Calculated properties

initial complex formed by NiCl2 and SiH4 en route to Ni(SiH3)Cl and HCl via gas-phase silylation, spin triplet | ωB97X-D3(BJ) | H–Cl distance (bond formed in the reaction): 2.95 Å | MBO(H–Cl) for the bond formed during the reaction: 0.00
dehydrated amorphous SiO2 with strained, exposed Si sites and 1.4 free OH/nm², O atom (bonded to C and Si, and to Si of the surface; O-C 1.44 Å, O-Si 1.92 Å, O-surface Si 1.75 Å) of intact adsorbed Si(nPr)(OMe)3, areal coverage of 0.69 per square nanometer | r2SCAN on r2SCAN+rVV10 geometries (remark: one small patch, and a learned potential made the glass; the surface is metastable, as it has a lower form) | Bader charge on O in the ground state: -1.42 e | QTAIM charge of O in the presence of the core hole, including the hole's charge: -0.82 e | adsorbate Bader electron gain in the core-hole state (overstates charge transfer): 0.14
monoclinic P21/c phase of HfO2 with 3.12% of the O atoms removed for charge compensation and 12.5% of the cations replaced by Al, layer by layer, in adjacent cation planes normal to the b axis of the ferroelectric phase, fully relaxed Hf28Al4O62 supercell | PBEsol (remark: not checked against measurements) | total energy relative to the ferroelectric orthorhombic phase (Pca21): -57.0 meV per formula unit
Al in place of Hf at the 180° domain wall on (110) in polar orthorhombic (Pca21) HfO2, with the tetragonal pattern reversed and the polar layers in register, charge -1, defect at (0, 0, 0) of the non-polar parent's cell, one defect per 73 Å² of wall, wall moving with oxygen crossing the cation plane | r2SCAN on r2SCAN+rVV10 geometries (remark: not checked against measurements; depends on the cell's width) | DW migration barrier, defect-free, same wall area: 0.283 eV
CCHCHC_ad → 2 CHC_ad on N/Ti-terminated TiN(100) | rev-vdW-DF2 (remark: not checked against measurements) | reaction energy at infinite separation of the adsorbed species: 1.18 eV
bare Mo(110), surface Mo atom (bonded to H and 10 Mo, and to C of the adsorbate; level with the adsorbate-free surface's top heavy atom) beside the adsorbed product of the step ZnEt* → Zn* + Et* (earlier: ZnEt2 dissociates at its bond to Et), coverage 0.89 per nm² | RPBE ΔSCF on r2SCAN+rVV10 geometries (remark: its lab check passed, but had no case like this; the product may have lower forms) | binding energy Eb of the molybdenum 3d5/2 level with respect to the Fermi energy after calibration to one experimental line: 227.75 eV | EB(Mo 3d5/2) − EB(substrate Mo 3d5/2): -0.15 eV
adsorbate-free Cu (111) facet, C atom (in C2H5Zn; bonded to 3 H and C) of reacted ZnEt2 (split into C2H5Zn (on Cu) and C2H5 (on Cu)), areal coverage of 0.67 per square nanometer | RPBE ΔSCF on r2SCAN+rVV10 geometries (remark: not checked against measurements; other products may be lower) | C 1s binding energy shift relative to C bonded to 3 H and C in gas-phase diethylzinc, after adding the work function of the adsorbate-free surface: -1.30 eV
amorphous SiBCN with 8% H (modelled as Si28B24N54C8H10), reaction B-N + H2 → B-H + H-N of one molecule with one B-N bond, at one 1.44 Å bond picked for a low product, with the attacked B bonded to 2 N and 1 C, and the leaving N to 1 H and 2 B at angles of 104° and 114° to the bond | r2SCAN+rVV10 (remark: this method missed its lab check on reaction energies; the glass is a bond-switching model; this glass's gap and easiest reactions may be those of defects) | reaction energy relative to the gas-phase molecule and the pristine glass (negative = exothermic): -1.55 eV
Si2N2O in non-crystalline form, reaction Si-N + H2 → Si-H + H-N of one molecule with one Si-N bond, at one 1.88 Å bond selected for low transition-state and product energies, attacked Si coordinated by 4 N, leaving N by 3 Si, Si–N–Si angles of 89° and 156° to the breaking bond | transition-state theory on r2SCAN+rVV10 (remark: not checked against measurements; a learned potential made the glass; may be several orders of magnitude too high; no tunnelling or back reaction) | log10 of the reaction rate constant k in s⁻¹ at 25 °C, starting from the molecular precursor state beside the bond: 3.5 | log10 of the rate in s⁻¹, normalized per bond, at the equilibrium gas loading for 1 bar and 25 °C: -13.5
silicon (100)-(2×1) with a single hydrogen on each dimer atom, after adsorbing 3.4 HF per square nanometre, surface unit cell of 1.18 nm² | r2SCAN+rVV10 (remark: a rebuilt layer, which a real surface needn't reach; from a provisional projection) | initial mean ICOHP of intact Si–Si backbonds, surface Si later bonded to 1 added H: -5.47 eV | mean ICOHP per intact Si–Si back bond in the modified surface, surface Si carrying 1 added H: -5.61 eV
amorphous multicomponent oxide with In, Ga and Zn cations in a mole ratio of 5:1:3, In atom (bonded to 5 O at 2.08 to 2.13 Å), defect-free quenched configuration #4 | r²SCAN (remark: such values missed their lab check, which had only other elements; a learned potential made the glass) | C_Q (e²qQ/h) of ¹¹⁵In: 174 MHz | quadrupole asymmetry parameter η: 0.83
monoclinic HfO2 [P21/c], W on Hf's site, charge 0, spin 1, about C1 symmetry, nucleus: Hf with 7 O at 2.04 to 2.25 Å, 3.4 Å from the atom with the most spin | DD-PBE0 on HSE06 geometries | net spin within the atom's Voronoi cell: 0.004 electrons
pre-reactive complex for gas-phase ligand exchange between Co(CH2CHCH2)(CO)3 and AlH3 to form CoH(CO)3 and AlH2(CH2CHCH2), S = 0 | ωB97M-V//ωB97X-D3(BJ) (remark: not checked against measurements) | ΔH_298 with respect to the isolated reactants: -46.1 kJ mol⁻¹
Ruddlesden-Popper Sr4Ti3O10 with 1 Zr for Ti in 2 formula units, stress-free, space group C2/m | r2SCAN+rVV10 (remark: not checked against measurements) | mean distance between strontium and its coordinating neighbours: 2.697 Å | minimum first-shell bond length R_min of Sr: 2.464 Å | ECN of Sr: 9.7 | maximum deviation of strontium from its ideal crystallographic position: 0.09 Å | mean distance between titanium and its coordinating neighbours: 1.958 Å | minimum first-shell bond length R_min of Ti: 1.933 Å
Co [P6_3/mmc], one nitrogen atom captured by a single vacancy, ferromagnetic state, vacancies in thermodynamic equilibrium, N2 pressure of 1 bar, provided no compound precipitates | r2SCAN on rescaled RPBE geometries (remark: not checked against measurements; this functional tends to overestimate metals' moments) | log₁₀ ceq (dissolved N atoms per host atom, T = 100 °C): -31.2 | log₁₀ ceq (dissolved N atoms per host atom, T = 400 °C): -18.9 | log₁₀ ceq (dissolved N atoms per host atom, T = 800 °C): -13.2
perovskite polymorph of KNbO3, (001) film at +3% biaxial strain, space group Amm2, pseudocubic axes a ≤ b, single domain at 0 K and fixed strain | r2SCAN+rVV10 with PBEsol's Born charges and ε∞ (remark: this method missed its lab check; the cell is polar, so this may be a frozen ferroelectric's response) | ΔD/(ε0 ΔE) normal to the film between E = ±1 MV/cm: 57.5 | P_ind normal to the film (E = 1 MV/cm): 5.00 μC/cm² | capacitive energy density at 1 MV/cm (E ⊥ film plane): 2.46 J/cm³
O_Pd in Pd(100) (site depth 3.9 Å), structural relaxation displaces oxygen from the site | RPBE on rescaled rev-vdW-DF2 geometries (remark: the same calculation in rev-vdW-DF2 missed its lab check on pure metals) | incorporation energy of O in place of Pd (vs. gaseous H2O less H2 for O, crystalline Pd for the removed atom): 3.50 eV
bare Ru(0001), reaction Hf(NMe2)4 → Hf(NMe2)3* + NMe2* (Hf(NMe2)4 = tetrakis(dimethylamido)hafnium) at a full inhibitor layer of butylphosphonic acid (bound by BuPO3H2 → PC4H10O3* + ½ H2; 5.7 per nm²), less one molecule per cell,, 1.57 nm² cell | r2SCAN+rVV10 (remark: not checked against measurements; a surface atom is drawn up, over an unknown barrier; from a constrained structure, not a true saddle; the reference layer relaxed to a lower form) | energy of the transition state with respect to the separated reactants: 5.82 eV | Ea from the adsorbed state: 6.45 eV | change in transition-state energy due to the inhibitor (inhibited − uninhibited, most favorable site on each): 9.01 eV
C [Fd-3m], Cl on C's site, charge +1, spin 1, about C2v symmetry, nucleus: C with 4 C at 1.48 to 1.56 Å, 1.48 Å from the atom with the most spin, mean of 2 alike | r2SCAN on HSE06 geometries | net spin within the atom's Voronoi cell: -0.007 electrons
reaction CHCHC* → C2H2* + C* on Ni/Si-terminated NiSi(010) (axes b < a < c) | optB88-vdW//rev-vdW-DF2 (remark: the same calculation in rev-vdW-DF2 missed its lab check; the barrier may be too low, as DFT didn't follow the whole path) | forward activation barrier from the adsorbed reactant: 1.33 eV
the (10-12) twin boundary in WC-type TaN | PBEsol + SOC + Landauer transport (remark: the same calculation in r2SCAN missed its lab check on pure metals' clean boundaries; sensitive to the cell, as the crystal has few channels; may not be converged) | resistance-area product: 384 fΩ m² | R̄: 85.6 % | G/A (Landauer): 0.002229 ×10¹⁵ S/m²
Ge(OH)2F-SiH3 + CH3C(O)OOH reaction in water (Ge-Si bond oxidation, cluster model of SiGe), stepwise oxidation mechanism, 3 additional explicit waters, etchant concentration 1 mol/L | PBE0-D3(BJ)/SMD//B3LYP-D4 (remark: this method missed its lab check; in ωB97M-V/SMD it lies below a neighboring minimum, so is no barrier from that side) | ΔG_TS1 referenced to the separate reactants (Ge–O bond making and H transfer, T = 25 °C): 34.0 kJ mol⁻¹
MoSi2, [1-11] step on the (110) surface, C11b structure, unreconstructed, one layer high, from the vicinal (4 3 -1) surface with terraces 13.7 Å wide, third lowest-energy edge termination in PBEsol at midway chemical potentials, whose least coordinated atom is Mo with 5 neighbours, with 1 fewer Si atom per period than the crystal and its terraces would have, for the Si atom with 9 neighbours within 3.13 Å | PBEsol | atomic shift from the bulk-truncated position perpendicular to the vicinal plane (positive toward the vacuum): 0.08 Å | mean signed deviation of bond lengths from their bulk values: 0.0 %
2H-WSe2 (P63/mmc) with Ta on 12.5% of the W sites (2.0×10²¹ cm⁻³), bulk layered crystal, periodic array of neutral dopants, at the undoped r2SCAN+rVV10 lattice, no spin-orbit coupling | HSE06 on r2SCAN+rVV10 geometries (remark: not checked against measurements) | valence-band shift ΔEv relative to the undoped crystal, aligned at the host cores: 0.273 eV | Bloch spectral weight of the VB edge: 91 % | VBM weight on Ta: 10 % | spin splitting at the top of the valence band (E_minority − E_majority): 0.152 eV | conduction-band shift ΔEc relative to the undoped crystal, aligned at the host cores: 0.103 eV | fraction of spectral weight preserved at the conduction band edge: 95 %